DFT results

botallackite (copper oxychloride); r2SCAN+rVV10; maximum on-site magnetic moment: 0.69 Bohr magnetons; magnetization: 0.00 T; FM stabilisation energy against the most favourable competing order: -8 meV per magnetic atom
Li5NbP3 (space group Imm2); r²SCAN (remark: the magnetic order is undecided); maximum on-site magnetic moment: 0.53 Bohr magnetons; magnetization: 0.07 T; magnitude of the spin polarisation P at the Fermi energy: 66 %; FM stabilisation energy against the most favourable competing order: 2 meV per magnetic atom
BaNiC (space group P4322); r²SCAN (remark: the magnetic order is undecided); maximum on-site magnetic moment: 0.03 Bohr magnetons; magnetization: 0.03 T; magnitude of the spin polarisation P at the Fermi energy: 0.00 %
Cr2W2O9 (space group R-3c); r²SCAN; maximum on-site magnetic moment: 2.31 Bohr magnetons; magnetization: 0.00 T; FM stabilisation energy against the most favourable competing order: -95 meV per magnetic atom
ZrRuF8 (space group Cmmm); r2SCAN+rVV10; maximum on-site magnetic moment: 1.06 Bohr magnetons; magnetization: 0.00 T; FM stabilisation energy against the most favourable competing order: -1 meV per magnetic atom
RhVS3 (space group P21/m); r2SCAN+rVV10; maximum on-site magnetic moment: 1.51 Bohr magnetons; magnetization: 0.00 T; FM stabilisation energy against the most favourable competing order: -73.4 meV per magnetic atom
CsMn4AsS3 (space group P42/m); HSE; maximum on-site magnetic moment: 4.33 Bohr magnetons; magnetization: 0.00 T; FM stabilisation energy against the most favourable competing order: -120 meV per magnetic atom
Mn3AlB (space group Pm-3m); SCAN; maximum on-site magnetic moment: 2.95 Bohr magnetons; magnetization: 1.69 T; magnitude of the spin polarisation P at the Fermi energy: 22 %; FM stabilisation energy against the most favourable competing order: 28 meV per magnetic atom
LuMgFe4Si4 (space group P4/mmm); r²SCAN; maximum on-site magnetic moment: 2.34 Bohr magnetons; magnetization: 0.71 T; magnitude of the spin polarisation P at the Fermi energy: 37 %; FM stabilisation energy against the most favourable competing order: 11 meV per magnetic atom
CuIn2WO4 (space group P1); r²SCAN (remark: the magnetic order is undecided); maximum on-site magnetic moment: 0.27 Bohr magnetons; magnetization: 0.02 T; magnitude of the spin polarisation P at the Fermi energy: 45 %; FM stabilisation energy against the most favourable competing order: 0.0 meV per magnetic atom
Y2RuO5 (space group P21/c); r²SCAN (remark: the magnetic order is undecided); maximum on-site magnetic moment: 1.10 Bohr magnetons; magnetization: 0.25 T; magnitude of the spin polarisation P at the Fermi energy: 100 %; FM stabilisation energy against the most favourable competing order: 0.0 meV per magnetic atom
Zr10CoPd10Pb9Bi (space group Pmm2); r²SCAN (remark: the magnetic order is undecided); maximum on-site magnetic moment: 1.78 Bohr magnetons; magnetization: 0.03 T; magnitude of the spin polarisation P at the Fermi energy: 13 %; FM stabilisation energy against the most favourable competing order: -1 meV per magnetic atom
Cu3Te4Cl4 (space group Cmce); optB86b-vdW (remark: the magnetic order is undecided); maximum on-site magnetic moment: 0.44 Bohr magnetons; magnetization: 0.04 T; FM stabilisation energy against the most favourable competing order: -2 meV per magnetic atom
BaU2O6 (space group Fm-3m); r2SCAN+U; maximum on-site magnetic moment: 0.93 Bohr magnetons; magnetization: 0.00 T; FM stabilisation energy against the most favourable competing order: -15.7 meV per magnetic atom
V4O9(OH) (space group Aem2); HSE; maximum on-site magnetic moment: 0.65 Bohr magnetons; magnetization: 0.00 T; FM stabilisation energy against the most favourable competing order: -7 meV per magnetic atom
KSrFe3O6 (space group C2221); r²SCAN; maximum on-site magnetic moment: 3.47 Bohr magnetons; magnetization: 0.00 T; FM stabilisation energy against the most favourable competing order: -393.9 meV per magnetic atom
Cr8B (space group Cmcm); r²SCAN; maximum on-site magnetic moment: 2.44 Bohr magnetons; magnetization: 0.00 T; magnitude of the spin polarisation P at the Fermi energy: 0.00 %; FM stabilisation energy against the most favourable competing order: -216 meV per magnetic atom
IrSb2O5 (space group Pc); r2SCAN+rVV10 (remark: the magnetic order is undecided); maximum on-site magnetic moment: 0.17 Bohr magnetons; magnetization: 0.01 T; magnitude of the spin polarisation P at the Fermi energy: 1 %; FM stabilisation energy against the most favourable competing order: 1 meV per magnetic atom
LiMg2Cr8GaC4 (space group Ama2); r²SCAN; maximum on-site magnetic moment: 2.07 Bohr magnetons; magnetization: 0.00 T; magnitude of the spin polarisation P at the Fermi energy: 0.00 %; FM stabilisation energy against the most favourable competing order: -95 meV per magnetic atom
ordered FeGa0.2Al0.8 (space group P4/mmm); r²SCAN; maximum on-site magnetic moment: 2.53 Bohr magnetons; magnetization: 0.00 T; magnitude of the spin polarisation P at the Fermi energy: 0.00 %; FM stabilisation energy against the most favourable competing order: -119 meV per magnetic atom
Fe2VS4 (space group C2); r2SCAN+rVV10; maximum on-site magnetic moment: 3.34 Bohr magnetons; magnetization: 0.00 T
Co2Zr2TaN5 (space group P-1); r²SCAN; maximum on-site magnetic moment: 2.08 Bohr magnetons; magnetization: 0.02 T; magnitude of the spin polarisation P at the Fermi energy: 12 %
Mn2FeO3 (space group Ibam); HSE; maximum on-site magnetic moment: 4.03 Bohr magnetons; magnetization: 0.00 T; FM stabilisation energy against the most favourable competing order: -118 meV per magnetic atom
YNi2F7 (space group P21/c); r2SCAN+U; maximum on-site magnetic moment: 1.75 Bohr magnetons; magnetization: 0.00 T; FM stabilisation energy against the most favourable competing order: -18 meV per magnetic atom